DFT results

crystal; system; method; remark; q for E_VBM ≤ E_F ≤ E_CBM in a-InGaZnO₄ [e]
an O vacancy with added H near the interface of amorphous HfO2 on amorphous InGaZnO4; 1.0 Å into the amorphous InGaZnO4 from interface 1; HISS; "one site in one model; shallow levels aren't counted; the passivant doesn't stay bonded at the defect; includes a wider rearrangement of the stack"; 3
an O vacancy with added F near the interface of amorphous Al2O3 on amorphous InGaZnO4; 2.4 Å into the amorphous InGaZnO4 from interface 1; HISS; "one site in one model; shallow levels aren't counted"; 1
V_O + 2 H near the a-SiO₂/a-InGaZnO₄ interface; within non-crystalline InGaZnO₄, 0.8 Å from interface no. 1; HSE; "one site in one model; shallow levels aren't counted; the passivant doesn't stay bonded at the defect; includes a wider rearrangement of the stack; its depth differs with its charge"; 4